Calculated properties

Task: estimate the scalar-relativistic Hartree-Fock result for an isolated system of one neutral carbon atom and one neutral ruthenium atom (CM-frame energies, classical scattering off the repulsive wall of the lowest electronic state found) (remark: not checked against measurements).
Answer: momentum-transfer cross section (at 100 eV) 2.34 Å², momentum-transfer cross section (at 300 eV) 1.44 Å², momentum-transfer cross section (at 1000 eV) 0.688 Å² and momentum-transfer cross section (at 3000 eV) 0.303 Å²

Task: estimate the rev-vdW-DF2//r2SCAN+rVV10 result for MoO2Cl2 adsorbed on a full inhibitor layer of 3-hexyne (bound by hexyne + H* → C6H11*; 2.5 per nm²) on a-HfO$_2$ with a surface OH coverage of 6.7 per nm² (1.19 nm² of surface per supercell) (remark: not checked against measurements; one patch of a glass that a learned potential made).
Answer: molecular adsorption energy (negative if bound) -0.32 eV

Task: estimate the RPBE result for aluminum impurity at the (10-13)[1-210] symmetric tilt boundary in hexagonal close-packed ruthenium (one segregated atom for every 0.67 nm² of boundary) (remark: the same calculation in r2SCAN missed its lab check).
Answer: segregation energy from a substitutional site in bulk Ru (negative if bound) (most stable site) -0.49 eV

Q: What does DD-PBE0 give for self-trapped holes (a peroxide at charge +2) in amorphous In-Ga-Zn oxide (In:Ga:Zn = 3:1:2) (on atoms within a few Å of an O site at the top of the valence band, originally bonded to Ga at 1.86 Å, Zn at 1.98 Å, Zn at 2.16 Å, In at 2.21 Å, Fermi level at the conduction band minimum, against the perfect film) (remark: a learned potential made the glass; not checked against measurements, and a related check on crystals missed; one site in one model)?
A: The formation energy (charge +2) is 3.14 eV.

Task: estimate the r2SCAN on rescaled PBEsol geometries result for Co in Fm-3m, cubic (remark: not checked against measurements).
Answer: bulk ballistic conductance per area at 300 K (along [100]) 1.26 ×10¹⁵ S/m²

Q: What does PBEsol give for a solute Cl atom at the [1-10] symmetric tilt CSL boundary Σ19(331) in FCC Cu (one segregated atom for every 1.11 nm² of boundary) (remark: only its sign in r2SCAN was checked against measurements)?
A: The Rice-Wang change in the work of separation per solute atom (negative if embrittling) (solute at its most stable site on either fracture surface) is -2.93 eV.

Task: estimate the r2SCAN result for an O atom (bonded to 4 Zn; 2.77 Å from the defect) at interstitial H (charge -1; as H on metal; nearest metals Zn at 1.7 Å, In at 2.0 Å, In at 2.8 Å, In at 3.0 Å and Zn at 3.1 Å) in amorphous In-Ga-Zn oxide (In:Ga:Zn = 5:1:6) (remark: not checked against measurements; a learned potential made the glass; usually not the lowest form at this charge; without the cell's charged background, about 0.2 eV higher per unit of positive charge; with the core hole its sign may differ).
Answer: initial-state O 1s binding-energy shift (relative to its element's mean in the defect-free film) -0.03 eV and initial-state O 1s binding-energy shift (relative to the same atom without the defect) -0.03 eV

Task: estimate the r2SCAN+rVV10//rev-vdW-DF2 result for the reaction Zn(N(CH3)2)(C2H5)* → Zn(N(CH3)2)* + C2H5* on Mo(110) (remark: the same calculation in rev-vdW-DF2 missed its lab check).
Answer: activation barrier from the adsorbed reactant 0.23 eV and energy of the transition state relative to the gas-phase reactant -2.75 eV

Q: What does transition-state theory with Eckart tunneling on ωB97M-V//ωB97X-D3(BJ) give for the gas-phase reaction Zr(N(CH3)2)4 + cyclo[CH2SiH2CH2SiH2] → Zr(CH2SiH2CH2SiH2N(CH3)2)(N(CH3)2)3 (second reactant: a molecular model of a carbosilane ring of two Si; surface modeled: a low-k organosilicate) (remark: not checked against measurements; another of the model's groups binds in the highest saddle, which may lie too low)?
A: The log10 of the rate constant in cm³ molecule⁻¹ s⁻¹ (100 °C, high-pressure limit) is -21.0, the log10 of the rate constant in cm³ molecule⁻¹ s⁻¹ (200 °C, high-pressure limit) is -20.1, the log10 of the rate constant in cm³ molecule⁻¹ s⁻¹ (300 °C, high-pressure limit) is -19.5 and the log10 of the rate constant in cm³ molecule⁻¹ s⁻¹ (400 °C, high-pressure limit) is -19.0.

Task: estimate the optB88-vdW//r2SCAN+rVV10 result for the reaction PH3 → PH2* + H* (opening one of the surface's Si-Si bonds) on H-terminated Si(110) (one H per top-layer Si atom) (1.25 nm² of surface per supercell) (remark: r2SCAN+rVV10 missed its lab check on barriers).
Answer: activation barrier (from the adsorbed state) 1.87 eV and transition-state energy (relative to the separated reactants) 1.66 eV

Task: estimate the transition-state theory on rev-vdW-DF2//r2SCAN+rVV10 result for the reaction SiMe2(NMe2)2 → SiC6H18N2(H)* (in which the surface's O-H bond parts, with what it took from the surface in brackets; SiMe2(NMe2)2 = bis(dimethylamino)dimethylsilane) on disordered RuO$_2$/Ru(0001) with 3.8 OH nm⁻², a stand-in for ruthenium's native oxide (1.57 nm² surface unit cell, gas-phase pressure of 10 Pa) (remark: this method missed its lab check on sticking probabilities; includes a change of the surface's moments; includes a rearrangement of the surface; its electronic state is in doubt; no saddle was found; one patch of a glass that a learned potential made; the product can fall back, so it assumes a further step that takes 1 s).
Answer: log10 of the net rate per site in s⁻¹, ignoring competing reactions (150 °C) 0.9, log10 of the net rate per site in s⁻¹, ignoring competing reactions (250 °C) -2.1, log10 of the net rate per site in s⁻¹, ignoring competing reactions (350 °C) -4.2 and log10 of the net rate per site in s⁻¹, ignoring competing reactions (450 °C) -5.7

Task: estimate the rev-vdW-DF2 result for PF$_2$* on Al-terminated RuAl(100) (remark: some starts fell apart, so it may be short-lived).
Answer: net Bader charge on the adsorbate -1.03 e, work function change on adsorption (one adsorbate per 1.07 nm²) 0.82 eV and highest harmonic wavenumber of the adsorbate 711 cm-1

Q: What does r2SCAN-D4//ωB97X-D3(BJ) give for gaseous BCl3(PH3) (name: trichloro(phosphine)boron) (remark: not checked against measurements; DFT may falsely share the charge between the ion's pieces)?
A: The adiabatic ionization energy (the cation is in loosely held pieces) is 9.23 eV.

Q: What does r2SCAN-D4/SMD//B3LYP-D4 give for F⁻-promoted Si–O bond hydrolysis of the SiO$_2$ cluster model Si(OSiH$_3$)(OH)$_2$-OSiH$_3$ in water (3 added explicit waters, c(etchant) = 1 mol/L, along the associative path) (remark: this method missed its lab check; the change with temperature is unreliable)?
A: The log10 of the Eyring rate per bond in s⁻¹ (80 °C, 1 mol/L of etchant) is 1.6.

Q: What does ωB97M-V//PBE0-D3(BJ) give for gaseous [W(OH)5]2 (remark: a ground state's spin is unsure)?
A: The energy of the broken-symmetry singlet relative to the triplet is 0.1 kJ/mol.

Task: estimate the HSE06 result for tetragonal (P42/nmc) HfO$_2$ co-doped with Gd on 12.5% and Si on 6.25% of the cation sites, with compensating vacancies on 3.12% of the O sites (no applied stress, one SQS realization with cell contents Hf$_{26}$Gd$_4$Si$_2$O$_{62}$) (remark: not checked against measurements; the tetragonal cell is distorted, and is tetragonal only on average).
Answer: mean optical permittivity 4.24